## Cu2Mg(PO4)2 [P21/c]
r²SCAN+U, from the elastic constants results
polycrystalline P-wave velocity VP: 6.26 km/s
transverse elastic wave velocity vt of the polycrystalline material: 3.54 km/s
elastic Debye temperature: 506 K

## Ag₂B₂SeS₃ [C2]
r²SCAN, from the elastic constants results
polycrystalline P-wave velocity VP: 4.97 km/s
transverse elastic wave velocity vt of the polycrystalline material: 2.29 km/s
elastic Debye temperature: 298 K

## zircon-type scandium orthovanadate [I4₁/amd]
r²SCAN, from the elastic constants results
polycrystalline P-wave velocity VP: 7.76 km/s
transverse elastic wave velocity vt of the polycrystalline material: 3.54 km/s
elastic Debye temperature: 507 K

## LiNbO2 [P63/mmc]
r²SCAN, from the elastic constants results
polycrystalline P-wave velocity VP: 7.40 km/s
transverse elastic wave velocity vt of the polycrystalline material: 4.39 km/s
elastic Debye temperature: 664 K

## Ga₂GeTe [I4̄2d]
r²SCAN, from the elastic constants results
polycrystalline P-wave velocity VP: 4.29 km/s
transverse elastic wave velocity vt of the polycrystalline material: 2.51 km/s
elastic Debye temperature: 276 K

## ditantalum pentoxide (Ta₂O₅) [Pmmn]
r²SCAN, from the elastic constants results
polycrystalline P-wave velocity VP: 6.25 km/s
transverse elastic wave velocity vt of the polycrystalline material: 2.85 km/s
elastic Debye temperature: 387 K
experiment: Ta2O5 (phase not stated): longitudinal speed of sound = 4.8 km/s (textured sputtered film, surface acoustic waves), transverse speed of sound = 2.6 km/s (textured polycrystalline sputtered film)

## CoSb3 [Im-3]
r²SCAN+rVV10, from the elastic constants results
polycrystalline P-wave velocity VP: 4.92 km/s
transverse elastic wave velocity vt of the polycrystalline material: 2.96 km/s
elastic Debye temperature: 342 K
experiment: longitudinal speed of sound = 4590 m/s (skutterudite), transverse speed of sound = 2.83 km/s (skutterudite, 298 K, 99% dense), Debye temperature = 307 K (skutterudite)